Crystal & Space group & Functional & Remark & Result \\
\hline
BaSr2Bi2 & No. 164 & mTASK & - & hole mass (harmonic mean over directions) 0.749 m_e \\
Ba2Sr2Bi2O & No. 139 & AM05 & - & hole mass (harmonic mean over directions) 0.191 m_e; highest zone-centre vibration of the computed cell 203.7 cm⁻¹ \\
ordered Cd0.25Zn0.75Se0.75Te0.25 & No. 8 & DFT (PBEsol) & - & hole mass (harmonic mean over directions) 0.187 m_e; shear modulus (Hill average) 21.95 GPa; Young's modulus (Hill average) 58.13 GPa; Poisson's ratio (Hill average) 0.324; longitudinal speed of sound in a polycrystal 3.893 km/s \\
CsAgCdO2 & C2/m & WC & - & hole mass (harmonic mean over directions) 1.475 m_e \\
Sn2Ge3S2Te3 & Cm & r2SCAN meta-GGA & doubtful & hole mass (harmonic mean over directions) 0.321 m_e \\
ordered YOBr0.5I0.5 & No. 99 & HLE17 & - & hole mass (harmonic mean over directions) 0.882 m_e \\
Mg2AgInTe4 & No. 121 & LMBJ & - & hole mass (harmonic mean over directions) 0.428 m_e \\
HgCd2Zn3Te6 & P3m1 & DFT (PBEsol) & - & hole mass (harmonic mean over directions) 0.122 m_e; shear modulus (Hill average) 17.69 GPa; Young's modulus (Hill average) 46.93 GPa; elastic constant C11 71.03 GPa; elastic constant C12 31.66 GPa \\
BaTl2Se4 & No. 66 & rev-vdW-DF2 & - & hole mass (harmonic mean over directions) 0.865 m_e; shear modulus (Hill average) 12.82 GPa; Young's modulus (Hill average) 33.03 GPa; Poisson's ratio (Hill average) 0.288; longitudinal speed of sound in a polycrystal 2.648 km/s \\
Cs2PdH6 & No. 225 & WC & - & hole mass (harmonic mean over directions) 1.901 m_e \\
ordered CdS0.75Te0.25 & No. 31 & r2SCAN+D4 & - & hole mass (harmonic mean over directions) 0.379 m_e \\
NaInI4 & No. 82 & r2SCAN+rVV10 & - & hole mass (harmonic mean over directions) 1.012 m_e \\
Hf3TeS2H3Br3 & Cm & rVV10 & - & hole mass (harmonic mean over directions) 0.804 m_e; shear modulus (Hill average) 21.98 GPa; Young's modulus (Hill average) 55.68 GPa; highest zone-centre vibration of the computed cell 1208 cm⁻¹; energy of mixing from HfSHBr and HfTeHBr in the R3m structure 2.577 meV/atom; Poisson's ratio (Hill average) 0.267 \\
NaGeNO & No. 59 & HSE06 hybrid DFT & doubtful & hole mass (harmonic mean over directions) 0.681 m_e \\
Al8AsN7 & No. 216 & SCAN+rVV10 & doubtful: the gap is so narrow that the bands may be inverted & hole mass (harmonic mean over directions) 0.473 m_e \\
BaMg2Sb2O8 & R-3 & r2SCAN meta-GGA & - & hole mass (harmonic mean over directions) 1.741 m_e \\
K3Ca2F7 & No. 139 & r2SCAN meta-GGA & doubtful & hole mass (harmonic mean over directions) 6.261 m_e \\
ZrSi4C5 & P3m1 & optB88-vdW & - & hole mass (harmonic mean over directions) 0.539 m_e \\
Lu2Si2O7 & No. 14 & r2SCAN meta-GGA & doubtful & hole mass (harmonic mean over directions) 1.889 m_e \\
ordered NaGaSTe0.5Se0.5 & No. 6 & DFT (PBEsol) & - & hole mass (harmonic mean over directions) 0.616 m_e \\
TaNbP2O10 & Amm2 & N12 & - & hole mass (harmonic mean over directions) 1.909 m_e \\
Li2CdZnSb2 & R3m & r2SCAN meta-GGA & - & hole mass (harmonic mean over directions) 0.137 m_e \\
ZnSc2SnN4 & No. 82 & HISS & doubtful & hole mass (harmonic mean over directions) 2.308 m_e \\
SnHf4O9 & C2 & r2SCAN+rVV10 & - & hole mass (harmonic mean over directions) 2.230 m_e \\